Q: What does r²SCAN give for ZrO$_2$ (polar orthorhombic Pca2₁) doped with Al on 6.25% of the cation sublattice and charge-balanced by vacancies on 1.56% of O sites ((111)-oriented film, ε = +1% (biaxial), one Zr$_{30}$Al$_2$O$_{63}$ special quasirandom structure, monodomain, x1 along the long cell axis, x3 along P referenced to fluorite) (remark: not checked against measurements)?
A: The piezoelectric strain coefficient d$_{33}$,f of a clamped thin film, normal to the film plane is -0.41 pm/V.

Q: What does HSE06 (partly with r2SCAN force constants) + T-matrix and Boltzmann transport give for an interstitial F atom in BN in F-43m (charge state +1, free-carrier scattering neglected) (remark: the same calculation in r2SCAN missed its lab check on dopants that give free carriers; the defect's scattering is probably a little low; from a small supercell, whose images affect the defect strongly)?
A: The defect density threshold for 10% suppression of κ$_{ph}$ at T = 300 K is 9.1e+18 per cm³ and the defect density threshold for 50% suppression of κ$_{ph}$ at T = 300 K is 1.4e+20 per cm³.

Task: estimate the PBE0-D3(BJ)//ωB97X-D3(BJ) result for gaseous Hhfac (name: hexafluoroacetylacetone (enol)) (remark: this method's mean absolute error is over its lab check's limit).
Answer: EA_ad 1.76 eV

Task: estimate the ωB97M-V/C-PCM//B3LYP-D4 with no outer waters result for the aqueous complexation of [Al(H$_2$O)$_6$]³⁺ with the dianion C$_3$H$_2$O$_4$²⁻ yielding [Al(C$_3$H$_2$O$_4$)(H$_2$O)$_4$]⁺ plus 2 H$_2$O (ligand, in any protonation state: malonate) (remark: the same calculation in ωB97M-V/SMD missed its lab check).
Answer: log stability constant (log₁₀ K) at 25 °C 38.2

Q: What does r2SCAN + defect scattering theory give for off-center Pt_Zr in ZrSi$_2$ in Cmcm (remark: not checked against measurements)?
A: The direction-averaged residual resistivity per atomic percent in the dilute limit is 75.0 μΩ cm per at.%, the a-axis residual resistivity per atomic percent in the dilute limit is 56.1 μΩ cm per at.%, the residual resistivity increase per at.% of defects along [010], dilute limit is 122 μΩ cm per at.% and the specific residual resistivity along the c axis (dilute limit) is 47.3 μΩ cm per at.%.

Task: estimate the r2SCAN-D4//ωB97X-D3(BJ) result for the gas-phase ion-pair formation e⁻ + SeMeBr → SeMe⁺ + Br⁻ + e⁻ (remark: not checked against measurements).
Answer: E$_{th}$ (thermochemical, 0 K) 7.71 eV

Task: estimate the ωB97M-V//ωB97X-D3(BJ) result for gaseous Hf(NH2)⁺ (cation of: amidohafnium) (remark: spin-contaminated).
Answer: spin multiplicity of the ground state 1

Q: What does HSE06 give for Au on Si's site in ZrSiO4 in I41/amd (remark: spin-orbit coupling matters here, and is left out; less sure for a partly filled d or f shell; the host's gap may be too narrow)?
A: The (+/0) donor level above the valence band is 1.11 eV, the donor ionization energy (+/0) is 5.34 eV, the acceptor ionization energy (0/−) is 1.93 eV, the (0/−) acceptor level below the conduction band is 4.52 eV, the (−/2−) double acceptor level above the valence band is 3.43 eV and the (−/2−) double acceptor level below the conduction band is 3.02 eV.

Task: estimate the binary-encounter-Bethe (BEB) theory on Hartree-Fock orbitals with an ωB97M-V threshold result for gaseous BuPO3H2 (name: butylphosphonic acid) (remark: not checked against measurements).
Answer: Maxwellian electron-impact ionization rate coefficient at T$_e$ = 2 eV 1.6e-16 m³/s, Maxwellian electron-impact ionization rate coefficient at T$_e$ = 3 eV 1.7e-15 m³/s, Maxwellian electron-impact ionization rate coefficient at T$_e$ = 5 eV 1.5e-14 m³/s and Maxwellian electron-impact ionization rate coefficient at T$_e$ = 10 eV 9.6e-14 m³/s

Task: estimate the a collision-limit estimate on r2SCAN-D4//PBE0-D3(BJ) result for the gas-phase reaction MoCl(OiPr)4 → Mo(OiPr)4 + Cl (remark: not checked against measurements; a ground state's spin is unsure).
Answer: upper-limit estimate of log10(k$_∞$ / s⁻¹) at T = 200 °C -21.9, upper-limit estimate of log10(k$_∞$ / s⁻¹) at T = 300 °C -15.1 and upper-limit estimate of log10(k$_∞$ / s⁻¹) at T = 400 °C -10.3

Q: What does PBEsol on r2SCAN+rVV10 geometries give for a freestanding ZrO$_2$ membrane with (001) faces and 4 cation layers, derived from the polar oIII polymorph (Pca2_1) (polarization along c, per 27 Å² cell: 2 H$_2$O on each side, 1 H⁺ removed from the positive side and added to the negative side) (remark: not checked against measurements; sensitive to the arrangement of H)?
A: The vacuum level difference between the polar faces (positive minus negative) is 0.36 eV.

Q: What does PBEsol ΔSCF on r2SCAN geometries give for S at a substitutional site adjacent to Te at a substitutional site in Si (charge +2, atom: Te with 3 Si at 2.57 Å and 1 S at 3.22 Å, part of the defect) (remark: such values missed their lab check, which had only other elements; one k-point can split like atoms by about 0.3 eV)?
A: The Te 3d XPS chemical shift vs. Te on the Si site (q = +2) is -0.74 eV.